Relaxed structures from a DFT study of AlEt3 adsorbed on Ge(100)-(2×1), with one OH and one H on each dimer, and every OH on the same side of the row

They can include metastable forms and reference structures, such as a clean host or a free molecule. Learned potentials proposed many of the starting structures, and made any amorphous part.

A slab (AlC6Ge56H39O4), relaxed in r2SCAN+rVV10 with the first 32 atoms held:
106
Lattice="11.3135 0 0 0 11.3135 0 0 0 32" pbc="T T F"
H 3.679 0.85 5.012
H 9.329 0.845 5
H 4.81 1.982 5.005
H 10.466 1.981 5.005
H 0.845 3.673 5
H 6.507 3.678 5.011
H 1.98 4.81 5.005
H 7.639 4.811 5.005
H 3.673 6.502 5
H 9.335 6.507 5.012
H 4.809 7.638 5.005
H 10.467 7.639 5.005
H 0.85 9.335 5.012
H 6.502 9.33 5
H 1.982 10.467 5.005
H 7.637 10.466 5.005
Ge 2.828 0 5.94
Ge 8.485 0 5.94
Ge 0 2.828 5.94
Ge 5.657 2.828 5.94
Ge 2.828 5.657 5.94
Ge 8.485 5.657 5.94
Ge 0 8.485 5.94
Ge 5.657 8.485 5.94
Ge 1.414 1.414 7.354
Ge 7.071 1.414 7.354
Ge 4.243 4.243 7.354
Ge 9.899 4.243 7.354
Ge 1.414 7.071 7.354
Ge 7.071 7.071 7.354
Ge 4.243 9.899 7.354
Ge 9.899 9.899 7.354
Ge 11.3 0.02 8.763
Ge 2.805 2.847 8.76
Ge 8.518 2.815 8.758
Ge 0.007 5.633 8.76
Ge 5.637 5.684 8.76
Ge 2.854 8.477 8.763
Ge 8.459 8.503 8.762
Ge 5.67 11.279 8.756
Ge 4.224 1.387 10.084
Ge 7.097 4.267 10.082
Ge 9.884 7.063 10.098
Ge 1.433 9.918 10.106
Ge 9.912 1.42 10.248
Ge 1.402 4.239 10.244
Ge 4.252 7.087 10.252
Ge 7.051 9.88 10.253
Ge 5.702 2.787 11.373
Ge 0.03 8.458 11.424
Ge 2.826 0.013 11.527
Ge 8.463 5.685 11.516
Ge 0.003 2.834 11.729
Ge 2.815 5.674 11.669
Ge 8.484 11.301 11.66
Ge 5.643 8.485 11.761
Ge 4.328 4.137 12.843
Ge 9.98 9.812 12.91
Ge 7.014 1.469 12.962
Ge 9.83 4.327 13.024
Ge 1.348 7.143 13.015
Ge 1.467 1.366 13.099
Ge 7.126 7.026 13.131
Ge 4.155 9.966 13.083
Ge 3.457 2.33 14.211
Ge 6.174 5.004 14.166
Ge 5.189 0.518 14.272
Ge 7.993 3.293 14.252
Ge 10.82 6.166 14.295
Ge 9.098 7.995 14.27
Ge 2.263 9.007 14.307
Ge 0.469 10.757 14.255
H 4.687 7.93 15.526
H 5.615 0.262 15.721
H 8.301 2.927 15.708
H 11.203 5.811 15.738
H 6.269 8.654 15.724
O 3.37 3.197 15.816
H 2.527 8.624 15.765
O 5.458 5.163 15.875
O 8.945 8.782 15.879
O 11.216 11.172 15.901
H 4.707 4.544 16.008
H 10.532 10.543 16.175
C 5.442 8.197 16.284
H 3.061 2.654 16.549
H 8.329 5.972 16.457
H 8.59 8.172 16.542
H 4.362 10.072 16.763
Al 5.901 6.475 17.192
C 4.853 9.225 17.258
H 2.976 5.242 17.384
C 7.84 6.067 17.445
H 7.517 3.932 17.795
H 2.844 6.935 17.808
H 4.107 8.778 17.921
H 5.632 9.646 17.901
H 8.383 6.876 17.957
C 8.073 4.768 18.231
C 3.16 5.96 18.19
H 9.125 4.468 18.273
C 4.634 5.971 18.628
H 4.899 4.983 19.029
H 2.473 5.701 19.003
H 7.722 4.871 19.26
H 4.749 6.654 19.48

A slab (AlC6Ge56H39O4), relaxed in r2SCAN+rVV10 with the first 32 atoms held:
106
Lattice="11.3135 0 0 0 11.3135 0 0 0 32" pbc="T T F"
H 3.679 0.85 5.012
H 9.329 0.845 5
H 4.81 1.982 5.005
H 10.466 1.981 5.005
H 0.845 3.673 5
H 6.507 3.678 5.011
H 1.98 4.81 5.005
H 7.639 4.811 5.005
H 3.673 6.502 5
H 9.335 6.507 5.012
H 4.809 7.638 5.005
H 10.467 7.639 5.005
H 0.85 9.335 5.012
H 6.502 9.33 5
H 1.982 10.467 5.005
H 7.637 10.466 5.005
Ge 2.828 0 5.94
Ge 8.485 0 5.94
Ge 0 2.828 5.94
Ge 5.657 2.828 5.94
Ge 2.828 5.657 5.94
Ge 8.485 5.657 5.94
Ge 0 8.485 5.94
Ge 5.657 8.485 5.94
Ge 1.414 1.414 7.354
Ge 7.071 1.414 7.354
Ge 4.243 4.243 7.354
Ge 9.899 4.243 7.354
Ge 1.414 7.071 7.354
Ge 7.071 7.071 7.354
Ge 4.243 9.899 7.354
Ge 9.899 9.899 7.354
Ge 11.296 0.022 8.763
Ge 2.804 2.848 8.76
Ge 8.518 2.814 8.758
Ge 0.008 5.633 8.759
Ge 5.638 5.683 8.761
Ge 2.853 8.479 8.763
Ge 8.459 8.504 8.762
Ge 5.67 11.281 8.756
Ge 4.224 1.389 10.082
Ge 7.096 4.263 10.084
Ge 9.886 7.065 10.096
Ge 1.429 9.919 10.104
Ge 1.398 4.237 10.244
Ge 4.252 7.087 10.249
Ge 9.907 1.418 10.252
Ge 7.056 9.887 10.253
Ge 5.703 2.781 11.38
Ge 0.03 8.459 11.426
Ge 2.819 0.02 11.522
Ge 8.466 5.685 11.509
Ge 11.31 2.833 11.732
Ge 2.813 5.673 11.662
Ge 5.646 8.492 11.75
Ge 8.483 11.304 11.677
Ge 4.327 4.141 12.835
Ge 9.986 9.812 12.92
Ge 7.005 1.469 12.987
Ge 9.821 4.325 13.027
Ge 1.348 7.136 13.012
Ge 1.466 1.37 13.105
Ge 7.135 7.036 13.113
Ge 4.152 9.971 13.065
Ge 3.45 2.349 14.218
Ge 6.161 5.035 14.151
Ge 5.165 0.516 14.283
Ge 7.975 3.309 14.265
Ge 10.822 6.158 14.293
Ge 9.104 7.987 14.272
Ge 2.277 8.997 14.298
Ge 0.482 10.753 14.262
H 5.548 0.224 15.739
H 8.294 2.946 15.719
H 11.208 5.805 15.735
H 6.311 8.645 15.684
O 3.364 3.242 15.809
O 5.4 5.305 15.825
H 2.577 8.612 15.75
O 8.958 8.753 15.889
O 11.24 11.169 15.911
H 4.677 4.665 15.995
H 4.666 8.447 16.241
H 10.559 10.541 16.193
H 8.35 5.781 16.388
H 3.04 2.718 16.549
H 8.516 8.172 16.524
C 5.712 8.347 16.556
Al 5.992 6.484 17.211
H 2.943 5.899 17.325
C 7.9 5.916 17.389
H 5.773 10.363 17.48
C 5.983 9.314 17.72
H 7.378 3.82 17.753
H 8.538 6.665 17.88
H 7.027 9.277 18.048
H 9.044 4.195 18.184
C 8.026 4.598 18.169
H 3.156 7.426 18.16
C 3.264 6.343 18.275
C 4.711 5.962 18.627
H 5.373 9.063 18.593
H 4.772 4.879 18.807
H 2.538 6.028 19.031
H 7.713 4.734 19.207
H 4.981 6.417 19.588

A slab (AlC6Ge56H39O4), relaxed in r2SCAN+rVV10 with the first 32 atoms held:
106
Lattice="11.3135 0 0 0 11.3135 0 0 0 32" pbc="T T F"
H 3.679 0.85 5.012
H 9.329 0.845 5
H 4.81 1.982 5.005
H 10.466 1.981 5.005
H 0.845 3.673 5
H 6.507 3.678 5.011
H 1.98 4.81 5.005
H 7.639 4.811 5.005
H 3.673 6.502 5
H 9.335 6.507 5.012
H 4.809 7.638 5.005
H 10.467 7.639 5.005
H 0.85 9.335 5.012
H 6.502 9.33 5
H 1.982 10.467 5.005
H 7.637 10.466 5.005
Ge 2.828 0 5.94
Ge 8.485 0 5.94
Ge 0 2.828 5.94
Ge 5.657 2.828 5.94
Ge 2.828 5.657 5.94
Ge 8.485 5.657 5.94
Ge 0 8.485 5.94
Ge 5.657 8.485 5.94
Ge 1.414 1.414 7.354
Ge 7.071 1.414 7.354
Ge 4.243 4.243 7.354
Ge 9.899 4.243 7.354
Ge 1.414 7.071 7.354
Ge 7.071 7.071 7.354
Ge 4.243 9.899 7.354
Ge 9.899 9.899 7.354
Ge 11.298 0.022 8.763
Ge 2.804 2.847 8.761
Ge 8.517 2.817 8.759
Ge 0.006 5.632 8.759
Ge 5.638 5.683 8.761
Ge 2.856 8.477 8.762
Ge 8.459 8.503 8.762
Ge 5.67 11.279 8.756
Ge 4.224 1.386 10.083
Ge 7.096 4.267 10.088
Ge 9.882 7.061 10.098
Ge 1.435 9.92 10.101
Ge 9.909 1.423 10.25
Ge 1.398 4.236 10.244
Ge 4.253 7.087 10.251
Ge 7.053 9.884 10.253
Ge 5.704 2.779 11.377
Ge 0.034 8.456 11.414
Ge 2.821 0.019 11.526
Ge 8.46 5.689 11.523
Ge 11.311 2.834 11.736
Ge 2.813 5.671 11.662
Ge 8.482 11.306 11.666
Ge 5.645 8.489 11.757
Ge 4.324 4.134 12.832
Ge 9.991 9.816 12.895
Ge 7.01 1.468 12.982
Ge 9.822 4.327 13.034
Ge 1.349 7.141 13.007
Ge 1.464 1.366 13.108
Ge 7.124 7.038 13.138
Ge 4.153 9.969 13.072
Ge 3.453 2.338 14.218
Ge 6.157 5.016 14.158
Ge 5.177 0.513 14.285
Ge 7.978 3.303 14.269
Ge 10.82 6.17 14.29
Ge 9.109 8.007 14.262
Ge 2.273 8.998 14.3
Ge 0.474 10.748 14.259
H 4.885 8.012 15.555
H 5.579 0.23 15.737
H 8.277 2.944 15.729
H 11.206 5.827 15.736
H 2.566 8.601 15.749
O 3.364 3.222 15.815
O 5.394 5.203 15.84
O 9.011 8.827 15.86
O 11.203 11.143 15.901
H 4.665 4.559 15.983
H 6.383 8.753 16.065
H 10.514 10.508 16.151
H 8.421 6.138 16.372
C 5.509 8.207 16.444
H 3.098 2.675 16.563
H 8.696 8.238 16.559
H 4.346 10.018 16.967
Al 5.955 6.409 17.206
C 7.901 5.978 17.334
C 4.734 9.099 17.423
H 8.024 4.902 17.517
H 3.878 8.575 17.856
H 4.996 3.642 18.293
H 5.367 9.405 18.26
H 3.773 5.893 18.442
H 8.432 7.832 18.419
H 9.705 6.613 18.461
C 8.619 6.75 18.454
C 4.834 5.789 18.713
C 5.115 4.339 19.131
H 8.248 6.429 19.43
H 6.143 4.217 19.483
H 4.959 6.447 19.583
H 4.458 3.985 19.932

A slab (AlC6Ge56H39O4), relaxed in r2SCAN+rVV10 with the first 32 atoms held:
106
Lattice="11.3135 0 0 0 11.3135 0 0 0 32" pbc="T T F"
H 3.679 0.85 5.012
H 9.329 0.845 5
H 4.81 1.982 5.005
H 10.466 1.981 5.005
H 0.845 3.673 5
H 6.507 3.678 5.011
H 1.98 4.81 5.005
H 7.639 4.811 5.005
H 3.673 6.502 5
H 9.335 6.507 5.012
H 4.809 7.638 5.005
H 10.467 7.639 5.005
H 0.85 9.335 5.012
H 6.502 9.33 5
H 1.982 10.467 5.005
H 7.637 10.466 5.005
Ge 2.828 0 5.94
Ge 8.485 0 5.94
Ge 0 2.828 5.94
Ge 5.657 2.828 5.94
Ge 2.828 5.657 5.94
Ge 8.485 5.657 5.94
Ge 0 8.485 5.94
Ge 5.657 8.485 5.94
Ge 1.414 1.414 7.354
Ge 7.071 1.414 7.354
Ge 4.243 4.243 7.354
Ge 9.899 4.243 7.354
Ge 1.414 7.071 7.354
Ge 7.071 7.071 7.354
Ge 4.243 9.899 7.354
Ge 9.899 9.899 7.354
Ge 11.288 0.017 8.763
Ge 2.814 2.85 8.762
Ge 8.498 2.794 8.756
Ge 0.032 5.645 8.758
Ge 5.633 5.675 8.762
Ge 2.835 8.461 8.76
Ge 8.466 8.512 8.761
Ge 5.684 11.305 8.762
Ge 4.263 1.433 10.101
Ge 7.053 4.215 10.083
Ge 9.926 7.097 10.085
Ge 1.398 9.889 10.1
Ge 1.426 4.25 10.248
Ge 4.228 7.067 10.245
Ge 9.88 1.396 10.253
Ge 7.081 9.915 10.252
Ge 8.533 5.612 11.374
Ge 2.864 11.284 11.419
Ge 5.652 2.842 11.525
Ge 11.289 8.516 11.523
Ge -0.001 2.819 11.661
Ge 2.828 5.664 11.733
Ge 5.642 8.502 11.667
Ge 8.473 0.001 11.76
Ge 7.155 6.963 12.836
Ge 1.502 1.329 12.897
Ge 9.843 4.298 12.971
Ge 1.341 7.156 13.033
Ge 4.179 9.971 13.016
Ge 6.983 1.481 13.078
Ge 4.292 4.192 13.101
Ge 9.952 9.861 13.14
Ge 6.282 5.158 14.206
Ge 8.991 7.837 14.164
Ge 5.098 0.521 14.309
Ge 3.298 2.267 14.256
Ge 8.013 3.344 14.273
Ge 10.813 6.128 14.264
Ge 2.336 8.998 14.296
Ge 0.621 10.832 14.265
H 7.569 10.772 15.586
H 8.425 3.079 15.725
H 11.11 5.768 15.725
H 2.72 8.651 15.742
H 5.379 0.139 15.765
H 9.154 0.155 15.835
O 6.19 6.028 15.81
O 0.506 0.342 15.86
O 2.716 2.671 15.898
O 8.248 7.995 15.86
H 7.507 7.364 15.991
H 2.027 2.038 16.154
H 11.218 8.966 16.45
C 8.312 11.005 16.367
H 5.89 5.484 16.546
H 0.185 11.069 16.558
H 7.258 1.575 16.869
Al 8.748 9.242 17.212
C 7.716 0.704 17.354
C 10.693 8.838 17.414
H 5.827 8 17.486
H 10.822 7.771 17.639
H 5.708 9.695 17.903
H 6.942 0.253 17.982
H 8.483 1.089 18.032
C 6.034 8.722 18.283
H 11.211 10.736 18.428
H 1.172 9.522 18.529
C 0.085 9.657 18.508
C 7.519 8.733 18.679
H 7.797 7.747 19.075
H 5.37 8.469 19.116
H 7.657 9.418 19.526
H 11.022 9.375 19.494

A slab (AlC6Ge56H39O4), relaxed in r2SCAN+rVV10 with the first 32 atoms held:
106
Lattice="11.3135 0 0 0 11.3135 0 0 0 32" pbc="T T F"
H 3.679 0.85 5.012
H 9.329 0.845 5
H 4.81 1.982 5.005
H 10.466 1.981 5.005
H 0.845 3.673 5
H 6.507 3.678 5.011
H 1.98 4.81 5.005
H 7.639 4.811 5.005
H 3.673 6.502 5
H 9.335 6.507 5.012
H 4.809 7.638 5.005
H 10.467 7.639 5.005
H 0.85 9.335 5.012
H 6.502 9.33 5
H 1.982 10.467 5.005
H 7.637 10.466 5.005
Ge 2.828 0 5.94
Ge 8.485 0 5.94
Ge 0 2.828 5.94
Ge 5.657 2.828 5.94
Ge 2.828 5.657 5.94
Ge 8.485 5.657 5.94
Ge 0 8.485 5.94
Ge 5.657 8.485 5.94
Ge 1.414 1.414 7.354
Ge 7.071 1.414 7.354
Ge 4.243 4.243 7.354
Ge 9.899 4.243 7.354
Ge 1.414 7.071 7.354
Ge 7.071 7.071 7.354
Ge 4.243 9.899 7.354
Ge 9.899 9.899 7.354
Ge 11.294 0.018 8.758
Ge 8.504 2.82 8.76
Ge 2.805 2.851 8.759
Ge 0.019 5.63 8.763
Ge 5.633 5.68 8.76
Ge 2.857 8.464 8.758
Ge 8.468 8.503 8.762
Ge 5.671 11.29 8.762
Ge 4.234 1.416 10.091
Ge 7.071 4.256 10.098
Ge 9.899 7.064 10.096
Ge 1.425 9.9 10.084
Ge 9.902 1.422 10.236
Ge 7.065 9.889 10.247
Ge 1.416 4.242 10.258
Ge 4.24 7.066 10.255
Ge 5.664 2.82 11.444
Ge 0.049 8.446 11.439
Ge 2.818 0.009 11.469
Ge 8.469 5.679 11.487
Ge 8.483 0.009 11.672
Ge 0 2.822 11.712
Ge 2.84 5.642 11.72
Ge 5.657 8.473 11.715
Ge 10.002 9.833 12.905
Ge 1.469 1.337 13.05
Ge 7.001 1.481 12.991
Ge 4.351 4.171 12.997
Ge 9.798 4.288 13.003
Ge 1.385 7.132 13.048
Ge 4.165 9.968 12.991
Ge 7.109 6.991 13.078
Ge 3.407 2.282 14.222
Ge 10.759 6.185 14.193
Ge 9.053 8.018 14.203
Ge 5.159 0.49 14.254
Ge 7.935 3.343 14.265
Ge 6.165 5.106 14.339
Ge 2.337 9.002 14.287
Ge 0.517 10.737 14.256
H 5.519 0.138 15.706
H 8.303 2.927 15.698
H 10.952 5.822 15.714
H 2.766 8.667 15.717
H 2.769 4.758 15.811
O 2.466 5.68 15.849
O 3.099 2.878 15.909
O 8.96 8.756 15.858
O 11.292 11.162 15.915
H 0.329 3.057 16.037
C 5.718 5.484 16.223
H 4.77 6.024 16.223
H 10.602 10.54 16.189
H 2.406 2.376 16.355
H 6.909 7.261 16.541
H 8.897 8.092 16.553
H 5.533 4.508 16.681
H 10.156 3.581 16.786
H 0.563 8.362 16.766
H 7.788 5.753 16.861
C 6.815 6.25 16.946
C 11.161 3.216 17.01
Al 1.164 5.875 16.969
H 11.048 2.231 17.47
C 0.745 7.686 17.611
C 0.611 4.22 17.887
H 6.59 6.344 18.011
H 2.789 8.354 18.021
H 11.104 7.643 18.153
H 1.536 3.756 18.259
C 1.821 8.292 18.526
H 0.021 4.441 18.783
H 1.565 9.303 18.855
H 1.97 7.687 19.425

A slab (AlC6Ge56H39O4), relaxed in r2SCAN+rVV10 with the first 32 atoms held:
106
Lattice="11.3135 0 0 0 11.3135 0 0 0 32" pbc="T T F"
H 3.679 0.85 5.012
H 9.329 0.845 5
H 4.81 1.982 5.005
H 10.466 1.981 5.005
H 0.845 3.673 5
H 6.507 3.678 5.011
H 1.98 4.81 5.005
H 7.639 4.811 5.005
H 3.673 6.502 5
H 9.335 6.507 5.012
H 4.809 7.638 5.005
H 10.467 7.639 5.005
H 0.85 9.335 5.012
H 6.502 9.33 5
H 1.982 10.467 5.005
H 7.637 10.466 5.005
Ge 2.828 0 5.94
Ge 8.485 0 5.94
Ge 0 2.828 5.94
Ge 5.657 2.828 5.94
Ge 2.828 5.657 5.94
Ge 8.485 5.657 5.94
Ge 0 8.485 5.94
Ge 5.657 8.485 5.94
Ge 1.414 1.414 7.354
Ge 7.071 1.414 7.354
Ge 4.243 4.243 7.354
Ge 9.899 4.243 7.354
Ge 1.414 7.071 7.354
Ge 7.071 7.071 7.354
Ge 4.243 9.899 7.354
Ge 9.899 9.899 7.354
Ge 11.286 0.027 8.756
Ge 8.486 2.824 8.765
Ge 2.806 2.851 8.758
Ge 0.015 5.647 8.767
Ge 5.638 5.675 8.766
Ge 2.857 8.447 8.752
Ge 8.466 8.504 8.763
Ge 5.69 11.288 8.754
Ge 4.271 1.427 10.067
Ge 7.061 4.255 10.128
Ge 9.892 7.078 10.114
Ge 1.415 9.885 10.054
Ge 9.881 1.425 10.237
Ge 1.417 4.254 10.246
Ge 4.24 7.054 10.261
Ge 7.071 9.891 10.256
Ge 2.876 11.274 11.375
Ge 5.621 2.846 11.493
Ge 8.485 5.666 11.504
Ge 0.01 8.506 11.459
Ge 8.468 0.024 11.703
Ge 11.29 2.851 11.677
Ge 2.824 5.646 11.733
Ge 5.669 8.459 11.712
Ge 1.5 1.315 12.839
Ge 6.981 1.503 13.017
Ge 9.825 4.311 13.049
Ge 1.329 7.139 13.003
Ge 9.962 9.862 12.998
Ge 4.18 9.959 12.98
Ge 4.295 4.19 13.093
Ge 7.124 6.987 13.074
Ge 3.323 2.213 14.172
Ge 9.062 7.975 14.239
Ge 2.323 8.993 14.238
Ge 0.598 10.809 14.166
Ge 5.137 0.488 14.268
Ge 7.951 3.349 14.296
Ge 10.802 6.186 14.277
Ge 6.176 5.115 14.355
O 2.391 5.007 15.42
H 2.561 5.931 15.609
H 5.458 0.129 15.727
H 8.327 2.947 15.733
H 2.679 8.661 15.702
O 0.497 0.323 15.785
H 11.106 5.937 15.755
O 2.546 2.346 15.885
O 8.869 8.65 15.906
H 1.87 1.639 15.974
H 10.943 3.157 16.208
C 5.689 5.5 16.226
H 4.787 6.113 16.2
H 11.312 11.156 16.455
H 8.837 7.949 16.565
H 5.399 4.537 16.651
H 6.95 7.188 16.693
Al 2.013 3.934 16.776
H 7.734 5.618 16.97
C 6.788 6.165 17.038
C 0.105 3.524 17.13
H 10.855 4.427 17.398
H 4.748 2.728 17.878
H 0.522 1.585 18.076
H 6.513 6.212 18.095
C 11.241 2.487 18.252
H 3.764 5.059 18.315
H 10.202 2.164 18.379
C 3.152 4.15 18.385
C 4.059 2.95 18.7
H 3.474 2.039 18.856
H 0.259 2.889 19.213
H 2.494 4.325 19.247
H 4.668 3.098 19.597
